Simulation summary

| Crystal | Case | Functional | Remark | Result |
|---|---|---|---|---|
| free-standing Hf0.5Zr0.5O2 slab (parent phase: polar orthorhombic Pca21, orientation: (110), cation layers: 8) | [001] polar axis, layer-by-layer Hf/Zr ordering, peroxide-type O adsorption on both faces (3 added O per face per 37 Å²) | r²SCAN+rVV10 | not checked against measurements | mean cation–anion bond length in cation layer 1 (numbered from the higher-vacuum-level side) 2.104 angstrom; mean cation–anion bond length in cation layer 2 (numbered from the higher-vacuum-level side) 2.116 angstrom; mean cation–anion bond length in cation layer 3 (numbered from the higher-vacuum-level side) 2.142 angstrom; mean cation–anion bond length in cation layer 4 (numbered from the higher-vacuum-level side) 2.138 angstrom; mean cation–anion bond length in cation layer 5 (numbered from the higher-vacuum-level side) 2.139 angstrom; mean cation–anion bond length in cation layer 6 (numbered from the higher-vacuum-level side) 2.142 angstrom |
| a free-standing (001) film of 6 cation layers cut from antipolar orthorhombic (Pbca) ZrO2 | indexed on a 10.1 × 5.3 × 5.1 Å cell, bare | r²SCAN+rVV10 | not checked against measurements | mean metal–ligand bond distance ⟨d⟩ in metal layer 1 numbered from the surface and averaged over the two faces 2.066 angstrom; mean metal–ligand bond distance ⟨d⟩ in metal layer 2 numbered from the surface and averaged over the two faces 2.149 angstrom; mean metal–ligand bond distance ⟨d⟩ in metal layer 3 numbered from the surface and averaged over the two faces 2.151 angstrom |
| vacuum-separated HfO2 (011) slab containing 8 cation layers and constructed from the monoclinic structure (space group P21/c) | in-plane lattice constants optimized, areas taken before relaxation, unpassivated | r²SCAN+rVV10 | not checked against measurements | mean metal–ligand bond distance ⟨d⟩ in metal layer 1 numbered from the surface and averaged over the two faces 2.061 angstrom; mean metal–ligand bond distance ⟨d⟩ in metal layer 2 numbered from the surface and averaged over the two faces 2.118 angstrom; mean metal–ligand bond distance ⟨d⟩ in metal layer 3 numbered from the surface and averaged over the two faces 2.124 angstrom; mean metal–ligand bond distance ⟨d⟩ in metal layer 4 numbered from the surface and averaged over the two faces 2.127 angstrom |
| free-standing α-PbO2-type (Pbcn) TiO2(100) slab with 10 cation layers | pristine surface, indexed using lattice parameters 4.5, 5.5 and 4.9 Å | r²SCAN+rVV10 | not checked against measurements | mean metal–ligand bond distance ⟨d⟩ in metal layer 1 numbered from the surface and averaged over the two faces 1.864 angstrom; mean metal–ligand bond distance ⟨d⟩ in metal layer 2 numbered from the surface and averaged over the two faces 1.943 angstrom; mean metal–ligand bond distance ⟨d⟩ in metal layer 3 numbered from the surface and averaged over the two faces 1.943 angstrom; mean metal–ligand bond distance ⟨d⟩ in metal layer 4 numbered from the surface and averaged over the two faces 1.941 angstrom; mean metal–ligand bond distance ⟨d⟩ in metal layer 5 numbered from the surface and averaged over the two faces 1.941 angstrom |